DFT results

When AgGdPd6 (Fm-3m) is calculated with r²SCAN, the density is 11.42 g/cm³, the energy above competing phases is 25 meV/atom, the cohesive energy is 4.36 eV/atom and the states at Fermi level is 0.70 per eV per atom. We ran r²SCAN+U on Ba2MnO6Tc (P-3m1) and found that its density is 6.49 g/cm³ and its energy above competing phases is 21 meV/atom. We ran r²SCAN on H7LaNi2 (Amm2) and found that its density is 5.63 g/cm³, its energy above competing phases is 81 meV/atom and its states at Fermi level is 0.11 per eV per atom. As measured, GeTeU (I4/mmm) has a density of 9.81 g/cm³ (tetragonal, X-ray density). When GeTeU (I4/mmm) is calculated with r²SCAN, the density is 9.48 g/cm³, the energy above competing phases is 38 meV/atom, the cohesive energy is 4.63 eV/atom and the states at Fermi level is 0.88 per eV per atom.